Computed values

## InGaZnO4 (amorphous, quench rate = 270 K/ps), O atom (bonded to 2 In, 1 Ga and 1 Zn; 2.93 Å from the defect) at an O vacancy (charge +2; the missing O was bonded to 1 In, 1 Ga and 2 Zn; nearest metals Ga at 2.2 Å, In at 2.4 Å, Zn at 2.7 Å, Zn at 2.9 Å and Ga at 3.3 Å)
DFT (r2SCAN) results
remark: such values missed their lab check; a learned potential made the glass; the sign means little, as η is near 1
quadrupole coupling C_Q of ¹⁷O: -4.24 MHz
field-gradient asymmetry η: 0.97